{"compound": "ordered PbSe0.5S0.5", "space_group": "#12", "method": "r2SCAN", "remark": "without LO-TO splitting", "highest zone-center phonon frequency [cm⁻¹]": 203}
{"compound": "RbSr2O6At", "space_group": "#148", "method": "PET-MAD-S 1.6 (machine-learned potential)", "remark": "without LO-TO splitting", "highest zone-center phonon frequency [cm⁻¹]": 631}